r²SCAN+D3(BJ) gives the (010) surface plane of Y2S3 (yttrium sesquisulfide) [Pnma] (t_film = 5.7 Å) an electron affinity of 3.7 eV.
LAK predicts that the (100) surface of KBH4 [P42/nmc] (9.3 Å film) has an electron affinity of 0.8 eV.
MGGAC gives an ultrathin sheet of HgPoSe2 [C2/m] (3-layer stack) an electron affinity of 4.2 eV.
MVS gives the AsRuSe(100) surface [P2_1/c] (t_film = 11.2 Å) an electron affinity of 5.0 eV.
DFT (PBEsol) predicts that the (001) surface plane of LaTaO4 (lanthanum orthotantalate) [I4_1/a] (t_film = 8.6 Å) has an electron affinity of 2.6 eV.
hybrid DFT (HSE06) gives the N2ScY(110) surface [I4_1/amd] (t_film = 6.6 Å) an electron affinity of 1.6 eV.
HISS predicts that the (100) surface of PbSn4S5 [I4] (4.6 Å film) has an electron affinity of 3.9 eV.
hybrid DFT (HSE06) predicts that the Ga2STe2(100) surface [Imm2] (t_film = 10.3 Å) has an electron affinity of 3.6 eV.